When a gallium-for-aluminum substitution (Ga_Al) in cubic Ta3Al2C (P4132) (1 of 8 replaced) is calculated with MS1, the substitution energy is 0.01 eV. When Cl substituting for O (next to 3 Lu) in La2LuScO6 (P-6m2) (1 in 24) is calculated with SOGGA (remark: doubtful: it includes the strain energy of another functional's geometry), the substitution energy is 3.60 eV. We ran hybrid DFT (HSE06) on a hafnium-for-titanium substitution (Hf_Ti) in tetragonal Ti2NbSn (P4/mmm) (1 of 16 replaced) and found that its substitution energy is 0.29 eV. We ran r²SCAN+SOC on a gallium-for-silicon substitution (Ga_Si) (site 1 of 2) in trigonal NbTi2Si2C5 (P3m1) (1 of 8 replaced) and found that its substitution energy is 0.68 eV. When Y substituting for Hf (site 2 of 2) in Hf2Pt3Ni3 (P63/mmc) (1 in 12) is calculated with SOGGA, the substitution energy is 0.66 eV. When an arsenic-for-cobalt substitution (As_Co) (site 2 of 2) in C14 TaCo2 (1 of 24 replaced) is calculated with DFT-PBEsol, the substitution energy is -0.80 eV. We ran optB88-vdW on Zn substituting for Ga (next to 1 Ga and 3 Pt) in Y3PtGa3 (P-1) (1 in 12) (remark: doubtful: it includes the strain energy of another functional's geometry) and found that its substitution energy is 0.48 eV. We ran mBEEF on a bromine-for-oxygen substitution (Br_O) in pyrite iridium(IV) oxide (1 of 16 replaced) (remark: doubtful: it includes the strain energy of another functional's geometry) and found that its substitution energy is 5.12 eV. We ran DFT-PBEsol on Zr substituting for Zn in Cu2ZnGeTe4 (I-4) (1 in 4) and found that its substitution energy is 0.27 eV. When a silicon-for-germanium substitution (Si_Ge) in orthorhombic CoNiGe4 (Fmmm) (1 of 16 replaced) is calculated with hybrid DFT (HSE06), the substitution energy is -0.24 eV. We ran MS-PBEl on a bismuth-for-selenium substitution (Bi_Se) (site 1 of 2) in orthorhombic BeCdSe2 (Pna21) (1 of 16 replaced) (remark: doubtful: it includes the strain energy of another functional's geometry) and found that its substitution energy is 3.21 eV. When a tin-for-aluminum substitution (Sn_Al) (site 2 of 3) in orthorhombic La2PtCu3Al4 (C222) (1 of 12 replaced) is calculated with MS-B86bl (remark: doubtful: it includes the strain energy of another functional's geometry), the substitution energy is -0.37 eV. We ran r²SCAN+rVV10 on a ruthenium-for-iridium substitution (Ru_Ir) in rhombohedral La2MnIr3 (R-3m) (1 of 12 replaced) (remark: doubtful: it includes the strain energy of another functional's geometry) and found that its substitution energy is 1.02 eV. When a gallium-for-cadmium substitution (Ga_Cd) in wurtzite cadmium(II) telluride (P63mc) (1 of 18 replaced) is calculated with r²SCAN+D3(BJ)-ATM (remark: doubtful), the substitution energy is 1.19 eV. We ran hybrid DFT (HSE06) on Sc substituting for Hg in zinc-blende HgSe (F-43m) (1 in 16) (remark: doubtful) and found that its substitution energy is -2.79 eV. We ran DFT-PBEsol on Ge substituting for Al (next to 8 Ir) in Ir4PtAl5 (P4/mmm) (1 in 20) and found that its substitution energy is 1.98 eV.